Computed values

Q: What does PET-OMat-S (machine-learned potential) give for Co<sub>2</sub>FeCu<sub>7</sub> (Pm)?
A: The formation energy from the elements is 0.1 eV atom⁻¹.

Task: estimate the DD-RSH-CAM result for CaCu<sub>2</sub>S<sub>2</sub> (P-3m1).
Answer: calculated VBM–CBM gap 3.0 eV

Task: estimate the PBEsol result for In<sub>3</sub>GaN<sub>2</sub>As<sub>2</sub> (Cmm2).
Answer: electronic DOS in a window of about ±0.2 eV centered on the Fermi energy 0.182 states/eV per atom, isotropic shear modulus μ (Hill approximation) 30.65 GPa, isotropic Young's modulus in the Voigt–Reuss–Hill (VRH) scheme 82.35 GPa, Hill-averaged Poisson ratio 0.343, empirical Vickers hardness estimate 4.628 GPa and v<sub>L</sub> (polycrystal) 4.551 km/s

Task: estimate the r²SCAN result for scandium digermanide (Cmcm) (+2.4% uniaxial strain along [001]).
Answer: maximum first-shell bond length around germanium 3.054 Å and average transverse strain -0.630 %

Task: estimate the EAM (force field) result for FePt<sub>2</sub>Ni (P4/mmm) (-0.5% biaxial strain in the (001) plane).
Answer: lowest zone-center optical phonon frequency (negative if imaginary) 101.2 cm⁻¹

Q: What does mTASK give for BeAu2I3Br (Cm)?
A: The average electron effective mass is 0.30 m_0.

Task: estimate the r²SCAN result for Ti<sub>2</sub>N<sub>2</sub>O (C2/m) (on the lattice of Hf2N2O).
Answer: lowest zone-center optical phonon frequency (negative if imaginary) -206.0 cm⁻¹

Q: What does WC give for AgZn<sub>2</sub>InO<sub>4</sub> (I-42m) (remark: doubtful: it includes the strain energy of another functional's geometry)?
A: The formation energy from the elements is -1.1 eV atom⁻¹.

Q: What does r²SCAN give for TaPt (Pmma) (remark: without LO-TO splitting)?
A: The highest-frequency Γ mode without LO–TO splitting is 176 cm⁻¹.

Q: What does PET-OMat-S (machine-learned potential) give for ScLaSi<sub>2</sub> (Amm2)?
A: The lowest zone-center optical phonon frequency (negative if imaginary) is 151.1 cm⁻¹.

Experimentally, MnRh (tetragonal CuAu (L1_0) type, P4/mmm) has an ordered moment of 2.3 μB (for Mn, 77 K, neutron diffraction).
Q: What does LDA (VWN) give for B2 MnRh (remark: not the ground state)?
A: The electronic DOS in a window of about ±0.4 eV centered on the Fermi energy is 1.219 states/eV per atom and the maximum spin magnetic moment on a single atom is 3.419 Bohr magnetons.

Q: What does vdW-DF2 give for thallium indium disulfide-II?
A: The formation energy from the elements is -0.7 eV atom⁻¹.

Task: estimate the HSE06 result for W<sub>2</sub>Ta (Cmcm) (remark: without LO-TO splitting).
Answer: highest-frequency Γ mode without LO–TO splitting 216 cm⁻¹

Q: What does PBEsol give for Sr<sub>2</sub>Sc<sub>2</sub>Si<sub>2</sub>O (I4/mmm)?
A: The formation energy from the elements is -1.4 eV atom⁻¹.

Q: What does r²SCAN give for Sr2Ir2GaGe (P4mm)?
A: The out-of-plane (c-axis) ρλ product is 22.14 10⁻¹⁶ Ω m².

Task: estimate the PET-OMat-S (machine-learned potential) result for TlPF6 (R-3m) (+1.6% biaxial strain in the (0001) plane, other dimensions held).
Answer: total energy per atom referenced to zero strain 0.793 meV per atom and average in-plane stress (σ<sub>xx</sub> + σ<sub>yy</sub>)/2 (tensile > 0) 0.470 GPa

Task: estimate the r²SCAN result for HgZn2Te3 (Imm2) (remark: without LO-TO splitting).
Answer: highest-frequency Γ mode without LO–TO splitting 179 cm⁻¹

Q: What does HSE06 give for Zr<sub>2</sub>CoNi (P2<sub>1</sub>/m)?
A: The formation energy from the elements is -0.3 eV atom⁻¹.

Task: estimate the HSE06 result for RbZn<sub>2</sub>BO<sub>3</sub>Cl<sub>2</sub> (R32) (at 6 GPa).
Answer: calculated lowest direct band-gap energy E<sub>dir</sub> 5.669 eV

Q: What does optB88-vdW give for Pd<sub>3</sub>TeS<sub>4</sub>Se (R3)?
A: The formation energy from the elements is -0.3 eV atom⁻¹.

Task: estimate the SevenNet-0+D3(BJ) (machine-learned potential) result for Cs<sub>2</sub>YbCl<sub>4</sub> (I4/mmm) (+1.5% biaxial strain in the (001) plane) (remark: without LO-TO splitting).
Answer: highest-frequency Γ mode without LO–TO splitting 220 cm⁻¹

Q: What does HSE06 give for InB<sub>2</sub>As<sub>3</sub> (Imm2) (on the lattice of GaB2As3)?
A: The calculated VBM–CBM gap is 0.5 eV.

Q: What does DD-r2SCANH give for Pb<sub>2</sub>Ti<sub>3</sub>O<sub>8</sub> (C2/m)?
A: The calculated VBM–CBM gap is 3.6 eV.

Q: What does DD-r2SCANH give for CaPb<sub>2</sub>WO<sub>6</sub> (C2/m)?
A: The calculated VBM–CBM gap is 3.6 eV.